Crystal & System & Functional & Remark & Binding energy of the W 4f7/2 photoemission line (zero at the Fermi level, calibrated using one measured line) [eV] & XPS chemical shift of W 4f7/2 from the substrate component [eV] \\
\hline
W(110) (clean surface) & surface W atom (bonded to 10 W, and to N of the adsorbate; 0.1 Å above the adsorbate-free surface's top heavy atom; one of 3 alike) beside the adsorbed product of the step Hf(NMe2)4 → Hf(NMe2)3* + NMe2*, 0.88 nm⁻² coverage & PBEsol ΔSCF on r2SCAN+rVV10 geometries & its lab check passed, but had no case like this; the product may have lower forms & 31.22 & -0.17 \\